With binary-encounter-Bethe (BEB) theory on Hartree-Fock orbitals with an ωB97M-V threshold, we obtain for gaseous PtBr(CO)2 (name: bromodicarbonylplatinum) (remark: not checked against measurements; Hartree-Fock's electronic state may differ from DFT's) a maximum total electron ionization cross section σ_max of 14.0 Å² and an energy of the electron-impact ionisation cross-section maximum of 80 eV.
With binary-encounter-Bethe (BEB) theory on Hartree-Fock orbitals with an ωB97M-V threshold, we obtain for gaseous Cu(dmap)2 (name: bis(1-dimethylamino-2-propoxo)copper) (remark: not checked against measurements; its ionization threshold is unsure; Hartree-Fock's electronic state may differ from DFT's) a maximum total electron ionization cross section σ_max of 34.5 Å² and an energy of the electron-impact ionisation cross-section maximum of 85 eV.
With binary-encounter-Bethe (BEB) theory on Hartree-Fock orbitals with an ωB97M-V threshold, we obtain for gaseous B(allyl)Cl2 (name: (allyl)dichloroborane) (remark: not checked against measurements) a maximum total electron ionization cross section σ_max of 14.6 Å² and an energy of the electron-impact ionisation cross-section maximum of 74 eV.
With binary-encounter-Bethe (BEB) theory on Hartree-Fock orbitals with an ωB97M-V threshold, we obtain for gaseous RuCl (name: ruthenium monochloride) (remark: not checked against measurements; its ionization threshold is unsure; Hartree-Fock's electronic state may differ from DFT's) a maximum total electron ionization cross section σ_max of 9.70 Å² and an energy of the electron-impact ionisation cross-section maximum of 68 eV.
With binary-encounter-Bethe (BEB) theory on Hartree-Fock orbitals with an ωB97M-V threshold, we obtain for gaseous SiFCl2Br (name: bromodichlorofluorosilane) (remark: not checked against measurements) a maximum total electron ionization cross section σ_max of 12.3 Å² and an energy of the electron-impact ionisation cross-section maximum of 75 eV.
Calculations on gaseous Hf(SH)4 (name: tetrakis(sulfanyl)hafnium) with binary-encounter-Bethe (BEB) theory on Hartree-Fock orbitals with an ωB97M-V threshold (remark: not checked against measurements; Hartree-Fock's electronic state may differ from DFT's) yield a maximum total electron ionization cross section σ_max of 19.3 Å² and an energy of the electron-impact ionisation cross-section maximum of 63 eV.
Calculations on gaseous Pd(PF3) (name: (trifluorophosphine)palladium) with binary-encounter-Bethe (BEB) theory on Hartree-Fock orbitals with an ωB97M-V threshold (remark: not checked against measurements; Hartree-Fock's electronic state may differ from DFT's) yield a maximum total electron ionization cross section σ_max of 11.0 Å² and an energy of the electron-impact ionisation cross-section maximum of 98 eV.
Calculations on gaseous TiCp2Me (name: bis(cyclopentadienyl)(methyl)titanium) with binary-encounter-Bethe (BEB) theory on Hartree-Fock orbitals with an ωB97M-V threshold (remark: not checked against measurements; Hartree-Fock's electronic state may differ from DFT's) yield a maximum total electron ionization cross section σ_max of 29.0 Å² and an energy of the electron-impact ionisation cross-section maximum of 72 eV.
Calculations on gaseous CFBr3 (name: tribromofluoromethane) with binary-encounter-Bethe (BEB) theory on Hartree-Fock orbitals with an ωB97M-V threshold (remark: not checked against measurements) yield a maximum total electron ionization cross section σ_max of 13.4 Å² and an energy of the electron-impact ionisation cross-section maximum of 71 eV.
With binary-encounter-Bethe (BEB) theory on Hartree-Fock orbitals with an ωB97M-V threshold, we obtain for gaseous SiMe3(SH) (name: trimethyl(sulfanyl)silane) (remark: not checked against measurements) a maximum total electron ionization cross section σ_max of 15.8 Å² and an energy of the electron-impact ionisation cross-section maximum of 68 eV.
Calculations on gaseous Ir(C5Me5)(CO)2 (name: dicarbonyl(pentamethylcyclopentadienyl)iridium) with binary-encounter-Bethe (BEB) theory on Hartree-Fock orbitals with an ωB97M-V threshold (remark: not checked against measurements; Hartree-Fock's electronic state may differ from DFT's) yield a maximum total electron ionization cross section σ_max of 33.3 Å² and an energy of the electron-impact ionisation cross-section maximum of 80 eV.
Calculations on gaseous WClBr (name: bromochlorotungsten) with binary-encounter-Bethe (BEB) theory on Hartree-Fock orbitals with an ωB97M-V threshold (remark: not checked against measurements; Hartree-Fock's electronic state may differ from DFT's; a ground state's spin is unsure) yield a maximum total electron ionization cross section σ_max of 12.1 Å² and an energy of the electron-impact ionisation cross-section maximum of 66 eV.